{"compound": "YGaO3 (110)", "space_group": "C2/c", "system": "top layer O, then Y, from the bulk band edges", "method": "r2SCAN meta-GGA", "ionization energy [eV]": 6.65}
{"compound": "ordered ZnGe0.5Si0.5N2", "space_group": "I-4", "system": "self-trapped hole (STH)", "method": "r2SCAN meta-GGA", "remark": "no self-trapped carrier was found", "trapping energy [eV]": 0.00}
{"compound": "Ca2NiSn2", "space_group": "C2/m", "system": "(010) surface, ending in Ca2NiSn2 over Ca2NiSn2", "method": "r2SCAN meta-GGA", "work function [eV]": 3.57}
{"compound": "Ge1−xSnx (x = 0.633)", "space_group": "Fd-3m", "system": "random mixed crystal", "method": "r2SCAN meta-GGA", "volume [Å³/atom]": 30.4}
{"compound": "Na3HoCl6 (10-1)", "space_group": "P2_1/c", "system": "top layer Cl, then Cl, from the bulk band edges", "method": "r2SCAN+rVV10", "remark": "4f levels left out", "ionization energy [eV]": 8.25}
{"compound": "Sc3Pt2Au (100)", "space_group": "P4/mmm", "system": "top layer Pt2Au, then 3 Sc", "method": "r2SCAN meta-GGA", "work function [eV]": 4.64}
{"compound": "ScWN3", "space_group": "R3c", "system": "Zr on the Sc site, in equilibrium with the phases into which the crystal would decompose", "method": "r2SCAN with HSE06 band edges", "formation energy with Fermi level at valence band top (charge +1) [eV]": -1.95, "formation energy with Fermi level at valence band top (charge 0) [eV]": 0.49}
{"compound": "C6H12O2", "space_group": "P-1", "system": "H monovacancy, site 2i at 0.13 0.22 0.2", "method": "r2SCAN+rVV10 with HSE06 band edges", "transition level above valence band (+1/0) [eV]": 1.69, "transition level below conduction band (+1/0) [eV]": 5.43, "transition level above valence band (0/-1) [eV]": 6.41, "transition level below conduction band (0/-1) [eV]": 0.71}
{"compound": "CoTa2S5", "space_group": "Cmcm", "method": "r2SCAN+rVV10", "exfoliation energy [meV/Å²]": 19.5, "exfoliation energy [meV/atom]": 62, "layer ionisation energy [eV]": 5.74}
{"compound": "chalcopyrite MgSiP2", "space_group": "I-42d", "system": "Li on Mg's site", "method": "HSE06 hybrid DFT", "remark": "further charges may be stable", "transition level above valence band (0/-1) [eV]": 0.35, "transition level below conduction band (0/-1) [eV]": 1.65}
{"compound": "BaP3", "space_group": "C2/m", "system": "Si on the P site, site 4i at 0.41 0 0.02", "method": "r2SCAN+rVV10 with HSE06 band edges", "unpaired electrons (charge +1)": 0.00, "unpaired electrons (charge 0)": 1, "unpaired electrons (charge -1)": 0.00}
{"compound": "CuHgSCl (001)", "space_group": "Pmma", "system": "top layer Cl, then Cu2Hg, from the bulk band edges", "method": "HSE06 hybrid DFT", "ionization energy [eV]": 6.49}
{"compound": "ordered CuIn0.5Ga0.5TeSe", "space_group": "C2", "system": "H interstitial, in the growth that favours it most", "method": "r2SCAN+rVV10 with HSE06 band edges", "formation energy with Fermi level at valence band top (charge +1) [eV]": 1.26, "formation energy with Fermi level at valence band top (charge -1) [eV]": 2.47}
{"compound": "AgTiO(AsO4)", "space_group": "C2/c", "system": "(100) face, top layer O, then O and AgTiOAs", "method": "r2SCAN meta-GGA", "outer atoms move out from slab middle (O) [Å]": -0.02}
{"compound": "AgGaTeSe", "space_group": "Cc", "system": "(110) surface, ending in Ag over Te and Ag, from the bulk band edges", "method": "r2SCAN+rVV10", "electron affinity [eV]": 4.26}
{"compound": "CaIn2S4", "space_group": "Cccm", "system": "In on S's site, site 8l at 0.21 0.93 0", "method": "DD-RSH-CAM", "remark": "further charges may be stable", "transition level above valence band (-1/-3) [eV]": 3.36, "transition level below conduction band (-1/-3) [eV]": 0.23}